Computed values

compound, symmetry, system, functional, remark, result
electron-impact ion-pair formation from gas-phase HfF₄(OH₂) producing HfF₄⁻ and H₂O⁺, -, -, PBE0-D3(BJ)//ωB97X-D3(BJ), not checked against measurements, thermochemical threshold at 0 K 12.68 eV
gas-phase reaction ZnCl(NHiPr) → ZnCl(NH2) + propene, -, -, transition-state theory on ωB97M(2)//PBE0-D3(BJ), not checked against measurements, "common logarithm of the unimolecular rate coefficient in the high-pressure limit (s⁻¹), 200 °C -17.8; common logarithm of the unimolecular rate coefficient in the high-pressure limit (s⁻¹), 300 °C -12.4; common logarithm of the unimolecular rate coefficient in the high-pressure limit (s⁻¹), 400 °C -8.6"
amorphous InGaZnO4 (cooled at 270 K/ps), -, "O atom (bonded to 1 Ga and 2 Zn at 1.84 to 1.92 Å), defect-free, quenched sample 1", r2SCAN, such values missed their lab check; a learned potential made the glass, NQCC C_Q for ¹⁷O 4.81 MHz; electric-field-gradient (EFG) asymmetry η 0.61
"bare CoSi2(111), ending in a Si-Co-Si trilayer", -, "surface Si atom (bonded to H, 3 Co and 3 Si; level with the adsorbate-free surface's top heavy atom) beside reacted GeH4 (split into GeH2 (on Co and Si) and 2 × H (on Si)), coverage 0.91 per nm²", RPBE ΔSCF on r2SCAN+rVV10 geometries, "its lab check passed, but had no case like this; other products may be lower", silicon 2p3/2 electron binding energy below the Fermi level after calibration against a single experimental peak 99.09 eV; XPS chemical shift of Si 2p3/2 from the substrate component -0.41 eV
gas-phase reaction cyclo[CH(SiCl3)CHCHCHCH] → cyclo[C(SiCl3)CHCHCHCH] + H, -, -, RPBE//PBE0-D3(BJ), not checked against measurements, enthalpy of reaction at 298 K 313.7 kJ mol⁻¹
α-cristobalite SiO2(101) with 4.9 single silanols per nm², -, "reaction O-GaEt2* → O-GaHEt* + CH2=CH2 (β-hydride elimination; following O-H* + GaEt3 → O-GaEt2* + C2H6; the grafted Ga is bonded to one O and one OH of the surface), 1.63 nm² cell", transition-state theory on r2SCAN+rVV10, not checked against measurements, "decadic logarithm of the kinetic constant for passing over the barrier, k in s⁻¹, at 100 °C -12.6; decadic logarithm of the kinetic constant for passing over the barrier, k in s⁻¹, at 200 °C -7.1; decadic logarithm of the kinetic constant for passing over the barrier, k in s⁻¹, at 300 °C -3.5; decadic logarithm of the kinetic constant for passing over the barrier, k in s⁻¹, at 400 °C -1.0"
interstitial O in amorphous In-Ga-Zn oxide (In:Ga:Zn = 2:1:2), -, "charge -2, as an oxide ion, with O bonded to Ga at 1.98 Å, In at 2.09 Å, In at 2.28 Å, In at 2.32 Å", r2SCAN, a learned potential made the glass, highest harmonic vibrational frequency of the defect atoms (host fixed) 558 cm-1; AIM charge q(O) of that atom -1.30 e
amorphous In-Ga-Zn oxide (In:Ga:Zn = 1:3:2), -, "O atom (bonded to 1 In and 2 Zn; 2.82 Å from the defect) at interstitial H (charge -1; as a hydroxyl; nearest metals Zn at 2.6 Å, In at 2.6 Å, In at 2.7 Å, Ga at 3.0 Å and Ga at 3.1 Å)", r2SCAN, "such values missed their lab check; a learned potential made the glass; metals trap two of the electrons, and in HSE06 such forms are almost never as stable as charge +1", NQCC C_Q for ¹⁷O 5.82 MHz; electric-field-gradient (EFG) asymmetry η 0.07
"Hf₀.₅Zr₀.₅O₂:Ce (Pca2₁, Ce on 9.38% of cation sites)", -, "stress-free, one quasi-random Zr15Hf14Ce3O64 cell, uniform polarization reversal with the polar and spacer layers swapping roles", PBEsol, the same calculation in r2SCAN+rVV10 missed its lab check; another path to the same state is lower; real films switch at far lower fields, "intrinsic coercive field from the maximum slope of the switching path, forward 14.0 MV/cm; intrinsic coercive field from max. dE/dP along the path, backward switching 14.0 MV/cm"
oxidation of the Si-Ge bond in the SiGe cluster model Si(GeH₃)₂(OH)-GeH₃ by aqueous peracetic acid, -, "3 further explicit waters, etchant at 1 mol/L, multistep oxidation", ωB97M-V/C-PCM//B3LYP-D4, this method missed its lab check, "Gibbs free energy of the reactant complex relative to the separated reactants at 25 °C 25.9 kJ mol⁻¹; first transition-state Gibbs energy referenced to infinitely separated reactants (silicon–oxygen bond formation and 2 hydrogen transfers, 25 °C) 93.1 kJ mol⁻¹; G(adduct intermediate) − G(separated reactants) at 25 °C 79.9 kJ mol⁻¹; free energy of the second transition state (formation of the Ge-O bond with cleavage of the Si-Ge and O-O bonds) with respect to the isolated reactants at 25 °C 92.1 kJ mol⁻¹; Gibbs free energy of the product complex relative to the separated reactants at 25 °C -430.7 kJ mol⁻¹"
titanium disilicide, "Fddd, orthorhombic", "freestanding 1.49 nm thick membrane with (001) surface orientation, made, with a the shortest axis and c the longest, 7 atomic layers", RPBE on rescaled r2SCAN geometries, this method missed its lab check on elements' work functions, work function 3.54 eV
amorphous In-Ga-Zn oxide (In:Ga:Zn = 2:2:1), -, "Ga atom (bonded to 4 O; 2.61 Å from the defect) at interstitial H (charge +1; as a hydroxyl; nearest metals In at 2.3 Å, Ga at 2.6 Å, In at 2.6 Å, In at 2.7 Å and Ga at 2.9 Å)", r2SCAN, such values missed their lab check; a learned potential made the glass, NQCC C_Q for Ga-71 11.8 MHz; electric-field-gradient (EFG) asymmetry η 0.49
Cu_n (n = 3) on bare rutile-phase TiO₂(110), -, "lowest form found, unreacted with the surface", r2SCAN+rVV10, this method missed its lab check; depends on the slab's thickness, "−E_form per atom of the adsorbed cluster, relative to isolated adatoms (positive = stable) 0.53 eV; detachment energy of one atom to an isolated adatom 0.66 eV; E/atom above the bulk metal 1.51 eV; per-atom atomization energy of the supported cluster, to free atoms and the bare surface 2.63 eV"
octafluorocyclobutane adsorbed on bare monoclinic HfO2(-111), -, "coverage 0.76 per nm², intact", r2SCAN+rVV10, -, "substrate deformation energy E_def,sub 0.03 eV; adsorbate distortion energy 0.04 eV; adsorbate-slab interaction energy, excluding deformation energies -0.75 eV; nonlocal correlation contribution to the adsorption energy (dispersion) -0.39 eV"
amorphous In-Ga-Zn-O (In:Ga:Zn = 4:2:3), -, "O atom (bonded to 1 In and 2 Ga; 3.29 Å from the defect) at an O vacancy holding one H (charge +1; as H on metal; the missing O was bonded to 2 In and 1 Zn; nearest metals In at 2.0 Å, Zn at 2.1 Å, In at 2.1 Å, Ga at 3.5 Å and In at 3.5 Å)", r2SCAN, such values missed their lab check; a learned potential made the glass, NQCC C_Q for ¹⁷O 3.83 MHz; electric-field-gradient (EFG) asymmetry η 0.46
gaseous Cu(acac)(CO), -, name: (acetylacetonato)(carbonyl)copper, ωB97X-D3(BJ), -, zero-point vibrational energy 3.294 eV
single gas-phase pair of neutral Fe and Ru atoms, -, "lowest electronic state found, relative to the separate atoms", scalar-relativistic r2SCAN, not checked against measurements, interaction energy at a separation of 0.6 Å 996.1 eV; interaction energy at a separation of 0.7 Å 534.4 eV; interaction energy at a separation of 0.8 Å 298.3 eV; interaction energy at a separation of 0.9 Å 172.7 eV; interaction energy at a separation of 1 Å 101.6 eV; interaction energy at a separation of 1.1 Å 59.30 eV
Sr₄Ti₃O₁₀ member of the Ruddlesden-Popper homologous series, -, "(001) film at 0% biaxial strain, space group Cmce", PBEsol, not checked against measurements, "strain energy referenced to the fully relaxed, stress-free cell 0.0 meV per formula unit; mean in-plane stress (positive for tension) 0.0 GPa"
unsupported 6-cation-layer (001) slab cleaved from ferroelectric o-ZrO₂ (Pca21), -, "polar axis c, 1×2 cell, with 2 × (OH⁻ added on the positive face and H⁺ added on the negative face), doped with 1 Sr for Zr and 1 O vacancy per 53 Å² cell, dopants in the outermost cation layer at the polarization's negative face", PBEsol on r2SCAN+rVV10 geometries, not checked against measurements, solution energy E_sol referenced to NaCl-type SrO and monoclinic ZrO₂ -1.470 eV per Sr
an extra Cd atom in fluorosilicate glass (SiOF) with 7% F, -, "charge +1, Fermi level at mid-gap, mean over cells' lowest sites", HSE06 on r2SCAN geometries, not checked against measurements; the glass is a bond-switching model, solution energy relative to a free Cd atom 0.63 eV
(111) face of bare iridium, -, "ordered monolayer of the thiol C8H18S (R-SH → RS* + ½ H2, R = octyl), 3.93 molecules per nm², 1 per cell", rev-vdW-DF2, not checked against measurements; a thicker slab probably binds a little more strongly, "per-molecule reaction energy ΔE_r (from the uncoated surface and gaseous reactant, ΔE_r < 0 favorable) -2.40 eV; ΔE_rxn per unit area (vs uncoated surface + gas, negative if exothermic) -9.4 eV/nm²"
single gas-phase pair of neutral Ga and As atoms, -, "lowest electronic state found, classical scattering by the repulsive part of the potential, by centre-of-mass energy", scalar-relativistic LDA, not checked against measurements, momentum transfer cross-section σ_mt at a collision energy of 100 eV 3.64 Å²; momentum transfer cross-section σ_mt at a collision energy of 300 eV 2.33 Å²; momentum transfer cross-section σ_mt at a collision energy of 1000 eV 1.32 Å²; momentum transfer cross-section σ_mt at a collision energy of 3000 eV 0.677 Å²
amorphous Al₂O₃ with 7.2 OH per 100 Å² of surface, -, "reaction AlMe3 → AlMe2* + Me* (AlMe3 = trimethylaluminium) at a full inhibitor layer of bis(dimethylamino)dimethylsilane (bound by SiMe2(NMe2)2 + H* → SiC4H12N* + C2H7N; 1.8 per nm²), 1.11 nm² cell, gas at 10 Pa", transition-state theory on rev-vdW-DF2//r2SCAN+rVV10, "not checked against measurements; from a constrained structure, not a true saddle; one patch of a glass that a learned potential made; the product can fall back, so it assumes a further step that takes 1 s; the slab has a lower form; the true top may be higher; with estimated vibrations", "common logarithm of the net per-site reaction rate in s⁻¹ at 150 °C, competition from other reactions ignored -11.1; common logarithm of the net per-site reaction rate in s⁻¹ at 250 °C, competition from other reactions ignored -10.5; common logarithm of the net per-site reaction rate in s⁻¹ at 350 °C, competition from other reactions ignored -11.3"
elementary step CH₃C(CH)CC(CH₂)CH₃* + O* → CH₃C(CH)CC(CH)CH₃* + OH* on Ru(101̄1), -, -, optB88-vdW//rev-vdW-DF2, not checked against measurements, reaction energy for separately adsorbed reactants and products 0.18 eV
SiH₂I₂ on an initially clean (110) surface of InP, -, "coverage 0.68 per nm², intact", RPBE-D3//r2SCAN+rVV10, "the same calculation in r2SCAN+rVV10 missed its lab check; at best metastable, as a reacted form is lower in r2SCAN+rVV10", "E_slab+ads − E_slab − E_ads,free -0.79 eV"
Cl replacing Al at the coincidence interface of NiAl(110) with O-terminated α-quartz SiO₂(0001), -, "one solute atom per 1.74 nm², matched at 15:8 surface cells, rotated by 30°, SiO2 strained by 2.9% and 0.8%", r2SCAN, "this method missed its lab check; an idealized interface, with no sites tried inside the SiO2; the partner has distorted; a lower, rearranged form isn't counted; the conductor would break within itself first; the fracture surfaces are metastable; the bare oxygen-rich face may have a lower form", "Rice-Wang change in work of separation per solute atom, solute on the NiAl fracture surface (negative if embrittling) -2.38 eV; segregation-induced change in W_sep per unit area (solute staying on the NiAl fracture surface) -0.22 J/m2"
bare Co(0001), -, "ordered monolayer of the thiol C11H24OS (R-SH → RS* + ½ H2, R = 11-hydroxyundecyl)", r2SCAN+rVV10 on rev-vdW-DF2 geometries, "not checked against measurements; a small difference, which magnifies errors", differential reaction energy per molecule from 3.81 to 4.76 molecules/nm² (negative = favorable) -2.8 eV; differential reaction energy per molecule from 4.76 to 5.44 molecules/nm² (negative = favorable) -3.2 eV
N dangling bond (backed by two Si) near the interface of Si₃N₄ on the polar faces of GaN, -, "5.5 Å into the amorphous Si3N4 from interface 1, the Ga face, (0001), of GaN against Si3N4, total charge 0, reaction: N• + H2 → N-H + H", r2SCAN+rVV10, "one path at one site in one model; the released atom ends up bonded, not free; the start is hardly a minimum; not checked against measurements", E_a (forward) 0.03 eV; ΔE_rxn -1.05 eV
nickel monoaluminide, "Pm3̄m, cubic", "bound S–vacancy pair, with the vacancy on the Al site,, S next to 8 Ni and 6 Al, including the vacancy's formation, S taken from H2S with release of H2, removed Al referred to the pure element", PBEsol on rescaled r2SCAN geometries, not checked against measurements, solution energy E_sol excluding zero-point energy 2.38 eV; zero-point-corrected dissolution energy (zero-point term from r²SCAN) 2.26 eV
gas-phase reaction AlMe2Cl(NH2Me) → AlMe2Cl + MeNH2, -, -, ωB97M(2)//PBE0-D3(BJ), this method missed its lab check, bond strength as the dissociation enthalpy at T = 298 K 128.1 kJ mol⁻¹
orthorhombic Hf0.5Zr0.5O2 between W(001) electrodes with 6.0 more O per nm², -, O atom (bonded to 2 W at 2.10 to 2.23 Å and 2 Hf at 2.19 to 2.40 Å; 1.6 Å into the orthorhombic Hf0.5Zr0.5O2 from the electrode's outer plane that the polarization points away from) in a stack, LAK ΔSCF on r2SCAN geometries, "atoms' shifts narrowly missed their lab check; one small model of the interface; the stack has a lower, rebuilt form; the oxide's binding energies are probably too high", "O 1s CEBE (zero at E_F, scale calibrated to one measured line) 530.07 eV"
amorphous In-Ga-Zn-O (In:Ga:Zn = 2:1:1), -, "In atom (with a share of the trapped electrons; neighbours O at 2.13, 2.22, 2.26 and 2.29 Å; nearest metal In at 2.87 Å; 1.71 Å from the defect) at an O vacancy (charge 0; the missing O was bonded to 3 In; nearest metals In at 1.7 Å, In at 1.9 Å, In at 2.3 Å, In at 3.1 Å and Ga at 3.3 Å)", HSE06 on r2SCAN geometries, "such values missed their lab check, which had only other elements; a learned potential made the glass", indium-115 quadrupolar coupling C_Q -264 MHz; electric-field-gradient (EFG) asymmetry η 0.39